Formula  Space group  System  Method  Remark  Result
Bi₂ScSbSe₂Te₄  -  two-dimensional crystal  PBE  -  hole eff. mass (directional harmonic avg.) 0.531 m0
orthorhombic BaTeF₆  Fdd2  -2% uniaxial strain along [010]  r2SCAN  doubtful  hole eff. mass (directional harmonic avg.) 4.533 m0
BaSrHf2O6  P4/mmm  +1% uniaxial strain along [001]  PBEsol  doubtful  hole eff. mass (directional harmonic avg.) 1.228 m0
monoclinic ordered Cd₀.₅Zn₀.₅WO₄  P2  -  mBJ  doubtful  hole eff. mass (directional harmonic avg.) 1.264 m0
alpha-cristobalite silica  -  -  GLLB-SC  -  hole eff. mass (directional harmonic avg.) 1.857 m0
monoclinic zirconium tetrabromide  P2/c  +1.5% biaxial strain in the (001) plane  GLLB-SC  doubtful  hole eff. mass (directional harmonic avg.) 1.301 m0
trigonal GaBP₂  P3m1  -  LDA  doubtful: the gap is so narrow that the bands may be inverted  hole eff. mass (directional harmonic avg.) 0.313 m0
LuZn3PAs2  P-6m2  +1% uniaxial strain along [0001]  PBEsol+U  doubtful  hole eff. mass (directional harmonic avg.) 0.190 m0
orthorhombic ScPb₂NbO₆  Amm2  -1.5% biaxial strain in the (001) plane  r2SCAN  -  hole eff. mass (directional harmonic avg.) 0.597 m0; strain energy Es 5.609 meV/atom; average in-plane normal stress (+ tensile, − compressive) -4.088 GPa
monoclinic Ga₂Al₂SnO₈  C2/m  +1% biaxial strain in the (100) plane  r2SCAN  doubtful  hole eff. mass (directional harmonic avg.) 3.186 m0
RbCl  Pm-3m  +1% biaxial strain in the (110) plane, other dimensions held  PBEsol  doubtful  hole eff. mass (directional harmonic avg.) 1.415 m0
SrPbTi2O6  I4mm  -  PBE  -  hole eff. mass (directional harmonic avg.) 0.918 m0
tetragonal Sc₂O₂Se  I4/mmm  at 5 GPa  rev-vdW-DF2  -  hole eff. mass (directional harmonic avg.) 0.475 m0
orthorhombic AlB₃N₂As₂  Pmm2  -  LDA  doubtful  hole eff. mass (directional harmonic avg.) 0.271 m0
trigonal Sc₂InN₃  P-3m1  -2% uniaxial strain along [0001]  r2SCAN  doubtful  hole eff. mass (directional harmonic avg.) 0.584 m0
trigonal ordered In₀.₃₇₅Sc₀.₆₂₅N  P3m1  on the lattice of In3Ga5N8  r2SCAN  -  hole eff. mass (directional harmonic avg.) 0.603 m0
tetragonal Li₂ZnSnS₄  I-4  -  SCAN  -  hole eff. mass (directional harmonic avg.) 0.638 m0
hexagonal RbMgBO₃  P6₃/mmc  -  PBEsol  -  hole eff. mass (directional harmonic avg.) 1.389 m0; modulus of rigidity (Hill average) 50.21 GPa; Young's modulus (Voigt–Reuss–Hill average) 129.6 GPa; Poisson's ratio (Hill) 0.290
orthorhombic ordered SnS₁.₅Se₀.₅  Imm2  -1.2% uniaxial strain along [100]  LDA  doubtful  hole eff. mass (directional harmonic avg.) 0.516 m0
In2Ga3N5  R3m  -  LDA  doubtful: the gap is so narrow that the bands may be inverted  hole eff. mass (directional harmonic avg.) 0.148 m0
rhombohedral CuBiBr₄  R-3m  -  PBE+D3(BJ)  doubtful  hole eff. mass (directional harmonic avg.) 1.331 m0
trigonal ordered Cd₀.₅Hg₀.₂₅Zn₀.₂₅S  P3m1  +1.6% biaxial strain in the (0001) plane  PBE+D3(BJ)  -  hole eff. mass (directional harmonic avg.) 0.256 m0; strain energy Es 3.207 meV/atom; average in-plane normal stress (+ tensile, − compressive) 1.361 GPa
monoclinic HfNb₂GeO₈  Cm  -  LDA  doubtful  hole eff. mass (directional harmonic avg.) 2.824 m0
LaYAl2O6  P4/mmm  -  r2SCAN  doubtful  hole eff. mass (directional harmonic avg.) 0.867 m0
tetragonal ordered Zn₀.₈Cd₀.₂S  I-4m2  -  rSCAN  -  hole eff. mass (directional harmonic avg.) 0.395 m0
tetragonal ordered PbZr₀.₅Ti₀.₅O₃  P4/mmm  -  RPBE  -  hole eff. mass (directional harmonic avg.) 1.740 m0
hexagonal LiO  P63/mmc  +0.5% uniaxial strain along [11-20]  PBE  doubtful  hole eff. mass (directional harmonic avg.) 2.761 m0
CdZnGe2O4  Cm  -  PBE  -  hole eff. mass (directional harmonic avg.) 0.775 m0
MgZn2O3  P3m1  at 12 GPa  r2SCAN  doubtful  hole eff. mass (directional harmonic avg.) 0.770 m0
rhombohedral ScAlGa₂O₆  R3  -  r2SCAN  -  hole eff. mass (directional harmonic avg.) 2.117 m0
trigonal PbMgSb₄O₁₂  P-31m  -  PBEsol  doubtful  hole eff. mass (directional harmonic avg.) 2.342 m0
MgSn5O6  P4mm  +2.4% biaxial strain in the (001) plane, other dimensions held  PBE+D3(BJ)  -  hole eff. mass (directional harmonic avg.) 1.654 m0; average in-plane normal stress (+ tensile, − compressive) 3.940 GPa